DFT results

Q: What does PBE0-D3(BJ)//ωB97X-D3(BJ) give for the gas-phase dissociative ionization e⁻ + MoO2(Me-amd)2 → MoO2(Me-amd) + Me-amd⁺ (rearranged) + 2 e⁻ (Me-amd: N,N'-dimethylacetamidinato) (remark: not checked against measurements)?
A: The 0 K thermochemical threshold energy is 10.92 eV.

Q: What does r²SCAN-D4//ωB97X-D3(BJ) give for free-electron capture by gas-phase S2F2 with loss of neutral SF to form SF⁻ (parent molecule: disulfur difluoride) (remark: not checked against measurements)?
A: The 0 K thermochemical threshold energy is 1.41 eV.

Q: What does CCSD(T)//ωB97X-D3(BJ) give for the gas-phase reaction e + OH → H⁺ + O + 2e (remark: not checked against measurements)?
A: The 0 K thermochemical threshold energy is 17.94 eV.

Task: estimate the CCSD(T)//ωB97X-D3(BJ) result for loss of a neutral Rh atom on electron ionization of gaseous Rh(NH3) to leave NH3⁺ and 2 free electrons (remark: not checked against measurements; spin-contaminated; a ground state's spin is unsure; an atom's spin-orbit lowering may be too small).
Answer: 0 K thermochemical threshold energy 10.97 eV

Task: estimate the B2GP-PLYP-D3(BJ)//ωB97X-D3(BJ) result for the gas-phase dissociative ionization e⁻ + SnMe3(OMe) → SnMe3 + OCH3⁺ (rearranged) + 2 e⁻ (remark: not checked against measurements).
Answer: 0 K thermochemical threshold energy 10.71 eV

Q: What does ωB97M-V//ωB97X-D3(BJ) give for the formation of the BiCl2⁺/Cl⁻ ion pair in electron collisions with free BiCl3 molecules (remark: not checked against measurements)?
A: The 0 K thermochemical threshold energy is 7.85 eV.

Q: What does CCSD(T)//ωB97X-D3(BJ) give for the dissociative attachment of a free electron to SiF3I (gas phase, products SiF3⁻ and I) (remark: not checked against measurements)?
A: The 0 K thermochemical threshold energy is 0.98 eV.

Task: estimate the PBE0-D3(BJ)//ωB97X-D3(BJ) result for the gas-phase dissociative ionization e⁻ + Mo(NtBu)2Cl → Mo(NtBu)2⁺ + Cl + 2 e⁻ (remark: not checked against measurements).
Answer: 0 K thermochemical threshold energy 10.89 eV

Task: estimate the ωB97M-V//ωB97X-D3(BJ) result for the gas-phase dissociative electron attachment e⁻ + SbCl2 → SbCl + Cl⁻ (remark: not checked against measurements).
Answer: 0 K thermochemical threshold energy -0.36 eV

Q: What does r²SCAN-D4//ωB97X-D3(BJ) give for the TaFCl + Cl⁻ channel of DEA to gaseous TaFCl2 (remark: not checked against measurements; a ground state's spin is unsure)?
A: The 0 K thermochemical threshold energy is 1.38 eV.

Q: What does ωB97M-V//ωB97X-D3(BJ) give for the gas-phase ion-pair formation e⁻ + BMe2Cl → BMe2⁺ + Cl⁻ + e⁻ (remark: not checked against measurements)?
A: The 0 K thermochemical threshold energy is 7.71 eV.

Task: estimate the ωB97M-V//ωB97X-D3(BJ) result for the gas-phase ion-pair formation e⁻ + GeH3(NHMe) → GeH2(NHMe)⁺ + H⁻ + e⁻ (remark: not checked against measurements).
Answer: 0 K thermochemical threshold energy 9.19 eV

Task: estimate the CCSD(T)//ωB97X-D3(BJ) result for the gas-phase ion-pair formation e⁻ + GaH3(PH3) → GaH3⁻ + PH3⁺ + e⁻ (remark: not checked against measurements).
Answer: 0 K thermochemical threshold energy 9.98 eV

Task: estimate the r²SCAN-D4//ωB97X-D3(BJ) result for the Hf(NH2)3 + Cl⁻ channel of DEA to gaseous HfCl(NH2)3 (remark: not checked against measurements).
Answer: 0 K thermochemical threshold energy 1.90 eV

Task: estimate the PBE0-D3(BJ)//ωB97X-D3(BJ) result for the gas-phase dissociative electron attachment e⁻ + OsOF4 → OsOF3 + F⁻ (remark: not checked against measurements).
Answer: 0 K thermochemical threshold energy 0.43 eV

Task: estimate the CCSD(T)//ωB97X-D3(BJ) result for the gas-phase dissociative electron attachment e⁻ + pyridine → C5H4N⁻ (SMILES [c]1ccncc1) + H (remark: not checked against measurements).
Answer: 0 K thermochemical threshold energy 3.28 eV